Calculated properties

We ran MACE-MPA-0 (machine-learned potential) on Mg2WCu3 (P4/mmm) and found that its heat of formation is 0.12 eV/atom.
When Ca2Ni4B4ON (Cmmm) is calculated with HSE06, the heat of formation is -0.76 eV/atom.
When Ti4S5Se3 (Pm) is calculated with optB88-vdW (remark: doubtful: it includes the strain energy of another functional's geometry), the heat of formation is -1.48 eV/atom.
When KNaAl2Si2 (P4mm) is calculated with r²SCAN+rVV10 (remark: doubtful: it includes the strain energy of another functional's geometry), the heat of formation is -0.14 eV/atom.
When PbMg2H6 (P4/mmm) is calculated with HSE06, the heat of formation is 0.08 eV/atom.
When YGaSe2 (R-3m) is calculated with WC, the heat of formation is -1.35 eV/atom.
We ran PET-OMat-S (machine-learned potential) on Mg2BeHg3Te6 (P3m1, No. 156) and found that its heat of formation is -0.38 eV/atom.
When Ca2AuCuP2 (P-6m2, No. 187) is calculated with vdW-DF2, the heat of formation is -0.89 eV/atom.
When GdAuF6 (R-3, No. 148) is calculated with SevenNet-l3i5 (machine-learned potential) (remark: doubtful: it relaxed to a cell whose proportions differ from the given one's by over 8%), the heat of formation is -2.43 eV/atom.
When Hf3Sn2S5Se5 (P3m1, No. 156) is calculated with r²SCAN+rVV10, the heat of formation is -1.23 eV/atom.
When Cd4SbAsCl2 (I-4, No. 82) is calculated with LDA (remark: doubtful: it includes the strain energy of another functional's geometry), the heat of formation is -0.35 eV/atom.
When NbZn2Ag (P4/mmm, No. 123) is calculated with PET-OMAD-S (machine-learned potential), the heat of formation is -0.08 eV/atom.
We ran LDA on ordered Hf0.25Zr0.25Ti0.5S2 (P3m1, No. 156) and found that its heat of formation is -1.55 eV/atom.
When TiCuB (Cmcm) is calculated with LDA, the heat of formation is -0.65 eV/atom.
When α-Zn2V2O7 is calculated with PBEsol, the heat of formation is -2.08 eV/atom.
We ran HSE06 on TaNb3V2C3 (P3m1, No. 156) (remark: doubtful: it includes the strain energy of another functional's geometry) and found that its heat of formation is -0.62 eV/atom.